Task: estimate the r²SCAN result for the (010) surface of La3Mg2Au3Sn in Amm2 (ending in Au over La).
Answer: E_vac − E_F 3.32 eV

Task: estimate the r²SCAN with HSE06 band edges result for aluminum replacing silicon (AlSi) in 4H-carborundum in No. 186 (Wyckoff position 2b at (1/3, 2/3, 0.25)) (remark: further charges may be stable).
Answer: N_unpaired (q = 0) 1 and N_unpaired (q = -1) 0.00